First-principles data

formula & symmetry & case & method & remark & result \\
\hline
Nb$_3$WMo$_2$ & - & (010) surface slab, about 8 Å thick ({100} on the underlying tetragonal axes), with Re for the outermost Mo & HISS & - & density of electronic states g(E) within roughly 0.2 eV on either side of the Fermi level 0.754 states/eV per atom \\
Mg$_4$LaIr$_2$ & P4$_2$/mnm & (100)-oriented surface, 8.4 Å film & v2-sregTM & - & density of electronic states g(E) within roughly 0.2 eV on either side of the Fermi level 0.381 states/eV per atom \\
NbPt$_3$Al$_2$ & P4/mmm & (101)-oriented surface, 5.5 Å film & DFT-PBEsol & - & density of electronic states g(E) within roughly 0.2 eV on either side of the Fermi level 0.553 states/eV per atom \\
LaUAs2 & P4/mmm & - & DFT-HSE06 & - & density of electronic states g(E) within roughly 0.2 eV on either side of the Fermi level 0.364 states/eV per atom; spin polarization near the Fermi level 68.42 %; maximum atom-resolved spin moment 2.518 μ_B \\
NbCu2Zn3 & P4/mmm & (110) surface, 6.0 Å film & DFT-PBEsol & doubtful & density of electronic states g(E) within roughly 0.2 eV on either side of the Fermi level 0.691 states/eV per atom \\
SrZn$_2$In & R3m & (11-20)-oriented surface, 6.6 Å film & DFT-HSE06 & doubtful & density of electronic states g(E) within roughly 0.2 eV on either side of the Fermi level 0.406 states/eV per atom \\
Hf$_2$Te$_3$ & P2$_1$/m & (010)-oriented surface, 9.7 Å film & SG4 & - & density of electronic states g(E) within roughly 0.2 eV on either side of the Fermi level 0.438 states/eV per atom \\
ScAg$_8$ & I4/mmm & (110)-oriented surface, 6.1 Å film & BLYP & - & density of electronic states g(E) within roughly 0.2 eV on either side of the Fermi level 0.481 states/eV per atom \\
Hf$_4$CN & I4$_1$md & (110)-oriented surface, 10.7 Å film & HSE12s & - & density of electronic states g(E) within roughly 0.2 eV on either side of the Fermi level 0.523 states/eV per atom \\
Ba$_3$IrO$_7$ & P4/mbm & (100)-oriented surface, 11.6 Å film & DFT-PBEsol & - & density of electronic states g(E) within roughly 0.2 eV on either side of the Fermi level 0.628 states/eV per atom; spin polarization near the Fermi level 66.05 %; maximum atom-resolved spin moment 0.519 μ_B \\
Ni$_2$AuIn & P6mm & (10-10)-oriented surface, 10.2 Å film & DFT-HSE06 & - & density of electronic states g(E) within roughly 0.2 eV on either side of the Fermi level 0.349 states/eV per atom \\
TiVZn4 & P4/mmm & (110) surface, 3.8 Å film & DFT-PBEsol & doubtful & density of electronic states g(E) within roughly 0.2 eV on either side of the Fermi level 0.866 states/eV per atom \\
La$_2$Sc & R32 & (10-10)-oriented surface, 7.1 Å film & BEEF-vdW & - & density of electronic states g(E) within roughly 0.2 eV on either side of the Fermi level 1.907 states/eV per atom \\
Y3Cu2 & Cmmm & (110) surface, 8.5 Å film & DFT-HSE06 & - & density of electronic states g(E) within roughly 0.2 eV on either side of the Fermi level 0.685 states/eV per atom \\
Zr$_2$MoGe$_6$ & C222 & - & DFT-HSE06 & - & density of electronic states g(E) within roughly 0.2 eV on either side of the Fermi level 0.222 states/eV per atom \\
YPdAs2 & P4/nmm & - & DFT-PBEsol & - & density of electronic states g(E) within roughly 0.2 eV on either side of the Fermi level 0.729 states/eV per atom; Voigt–Reuss–Hill shear modulus 43.05 GPa; polycrystalline Young's modulus (Hill) 112.5 GPa; elastic stiffness coefficient c$_{11}$ 151.1 GPa; elastic stiffness coefficient c$_{12}$ 70.05 GPa; elastic stiffness coefficient c$_{13}$ 71.53 GPa \\
NiCu$_5$ & Amm2 & (010)-oriented surface, 6.3 Å film & r2SCAN+rVV10 & - & density of electronic states g(E) within roughly 0.2 eV on either side of the Fermi level 0.416 states/eV per atom \\
MgB2 & - & (10-11) film, about 11 Å thick & DFT-HSE06 & - & density of electronic states g(E) within roughly 0.2 eV on either side of the Fermi level 0.192 states/eV per atom \\
Fe4PdNi7 & P-1 & (001) surface, 18.4 Å film & DFT-HSE06 & - & density of electronic states g(E) within roughly 0.2 eV on either side of the Fermi level 0.265 states/eV per atom; spin polarization near the Fermi level -16.00 %; maximum atom-resolved spin moment 3.499 μ_B \\
LaPdCuGa & R3m & - & WC & - & density of electronic states g(E) within roughly 0.2 eV on either side of the Fermi level 0.671 states/eV per atom; Fermi velocity averaged over the Fermi surface 4.295 10⁵ m/s \\
TaW2Mo8 & C2/m & (001) surface, 5.9 Å film & DFT-HSE06 & - & density of electronic states g(E) within roughly 0.2 eV on either side of the Fermi level 0.768 states/eV per atom \\
Ti$_2$MoSb & P4/mmm & (110)-oriented surface, 12.0 Å film & DFT (LDA) & - & density of electronic states g(E) within roughly 0.2 eV on either side of the Fermi level 0.890 states/eV per atom \\
Zr$_2$Ti$_2$N$_3$ & C2/m & (001)-oriented surface, 5.1 Å film & DFT-PBEsol & - & density of electronic states g(E) within roughly 0.2 eV on either side of the Fermi level 0.926 states/eV per atom \\
SrAg$_2$GaS$_4$ & - & (100) surface slab, about 10 Å thick (on the ordered crystal's own axes), with O for the outermost S & DFT-PBEsol & - & density of electronic states g(E) within roughly 0.2 eV on either side of the Fermi level 0.381 states/eV per atom \\